{"formula": "La6SbO12", "sg": "R-3", "xc": "DFT (r2SCAN)", "density of states at the Fermi level with spin-orbit coupling [per eV per atom]": 0.58}
{"formula": "Hg2B2F7", "sg": "P-1, no. 2", "xc": "r2SCAN+rVV10", "density of states at the Fermi level with spin-orbit coupling [per eV per atom]": 0.04}
{"formula": "lanthanum cerium actinium nitride LaCe3Ac2N6", "sg": "C2/m, no. 12", "xc": "DFT (r2SCAN)", "density of states at the Fermi level with spin-orbit coupling [per eV per atom]": 0.62}
{"formula": "Y2RhIrGa4 intermetallic", "sg": "Amm2, no. 38", "xc": "DFT (r2SCAN)", "density of states at the Fermi level with spin-orbit coupling [per eV per atom]": 0.61}
{"formula": "LaIr2GeAs", "sg": "P4/nmm, no. 129", "xc": "DFT (r2SCAN)", "density of states at the Fermi level with spin-orbit coupling [per eV per atom]": 0.34}
{"formula": "SrAgAuZn2 intermetallic", "sg": "Imm2, no. 44", "xc": "DFT (r2SCAN)", "density of states at the Fermi level with spin-orbit coupling [per eV per atom]": 0.35}
{"formula": "CsTlInH", "sg": "Imm2", "xc": "r2SCAN+rVV10", "density of states at the Fermi level with spin-orbit coupling [per eV per atom]": 0.25}
{"formula": "La2AuGa", "sg": "P4/mmm", "xc": "DFT (r2SCAN)", "density of states at the Fermi level with spin-orbit coupling [per eV per atom]": 0.74}
{"formula": "Pd4Pt4Ga intermetallic", "sg": "I4/mmm, no. 139", "xc": "DFT (r2SCAN)", "density of states at the Fermi level with spin-orbit coupling [per eV per atom]": 0.99}
{"formula": "protactinium rhodium hydride PaRh3H", "sg": "Pm-3m, no. 221", "xc": "DFT (r2SCAN)", "density of states at the Fermi level with spin-orbit coupling [per eV per atom]": 0.71}
{"formula": "V2Ru5Ir intermetallic", "sg": "Cm, no. 8", "xc": "DFT (r2SCAN)", "density of states at the Fermi level with spin-orbit coupling [per eV per atom]": 0.83, "cohesion energy calculated with SO coupling [eV atom⁻¹]": 6.01}
{"formula": "lanthanum protactinium zirconium nitride La4Pa3ZrN8", "sg": "R-3m, no. 166", "xc": "DFT (r2SCAN)", "density of states at the Fermi level with spin-orbit coupling [per eV per atom]": 0.40}
{"formula": "barium platinum bismuth nitride Ba2PtBiN", "sg": "P4/mmm, no. 123", "xc": "r2SCAN+rVV10", "density of states at the Fermi level with spin-orbit coupling [per eV per atom]": 0.29}
{"formula": "ordered In0.5Ga0.5Sn2", "sg": "Immm, no. 71", "xc": "DFT (r2SCAN)", "density of states at the Fermi level with spin-orbit coupling [per eV per atom]": 0.43}
{"formula": "IrPt2", "sg": "P-3m1", "xc": "DFT (r2SCAN)", "density of states at the Fermi level with spin-orbit coupling [per eV per atom]": 1.42, "cohesion energy calculated with SO coupling [eV atom⁻¹]": 5.50}
{"formula": "potassium platinum arsenide K6PtAs2", "sg": "R-3m, no. 166", "xc": "r2SCAN+rVV10", "density of states at the Fermi level with spin-orbit coupling [per eV per atom]": 0.05}
{"formula": "AgAu3Zn5 intermetallic", "sg": "P63/mcm, no. 193", "xc": "DFT (r2SCAN)", "density of states at the Fermi level with spin-orbit coupling [per eV per atom]": 0.18}
{"formula": "Mn2Pt9In intermetallic", "sg": "P4/mmm, no. 123", "xc": "DFT (r2SCAN)", "density of states at the Fermi level with spin-orbit coupling [per eV per atom]": 0.77}
{"formula": "InCrTe3", "sg": "P21/m", "xc": "r2SCAN+rVV10", "density of states at the Fermi level with spin-orbit coupling [per eV per atom]": 0.23}
{"formula": "Ce2PuN2Te2", "sg": "C2/m, no. 12", "xc": "DFT (r2SCAN)", "density of states at the Fermi level with spin-orbit coupling [per eV per atom]": 0.56}
{"formula": "Zr4Ir intermetallic", "sg": "I4/m, no. 87", "xc": "DFT (r2SCAN)", "density of states at the Fermi level with spin-orbit coupling [per eV per atom]": 1.04, "cohesion energy calculated with SO coupling [eV atom⁻¹]": 6.14}
{"formula": "CuAu3 intermetallic", "sg": "I4/mmm, no. 139", "xc": "DFT (r2SCAN)", "density of states at the Fermi level with spin-orbit coupling [per eV per atom]": 0.26}
{"formula": "Pt5Cu2In intermetallic", "sg": "Pbam, no. 55", "xc": "DFT (r2SCAN)", "density of states at the Fermi level with spin-orbit coupling [per eV per atom]": 0.55}
{"formula": "BaAsTeO6", "sg": "P312, no. 149", "xc": "DFT (r2SCAN)", "density of states at the Fermi level with spin-orbit coupling [per eV per atom]": 0.30}